Calculated properties

Formula; Case; Method; Remark; Electric quadrupole coupling constant C_Q of the O-17 nucleus [MHz]
amorphous form of InGaZnO4; "O atom (bonded to 1 In and 2 Ga; 2.25 Å from the defect) at interstitial H (charge +1; as a hydroxyl; nearest metals Ga at 2.4 Å, Ga at 2.5 Å, Zn at 2.7 Å, Ga at 3.0 Å and Ga at 3.1 Å)"; LAK on r2SCAN geometries; "such values missed their lab check; a learned potential made the glass"; 3.25